Calculated properties

reduced-density amorphous InGaZnO4 (ρ = 4.75 g cm⁻³), O atom (bonded to 1 In, 1 Ga and 1 Zn; 3.49 Å from the defect) at interstitial H (charge +1; as a hydroxyl; nearest metals Ga at 2.4 Å, Ga at 2.6 Å, Zn at 2.7 Å, Zn at 2.9 Å and In at 3.2 Å) by DFT (r2SCAN) (remark: such values missed their lab check; a learned potential made the glass) → nuclear quadrupole coupling constant C_Q of ¹⁷O 4.21 MHz, electric field gradient asymmetry parameter 0.18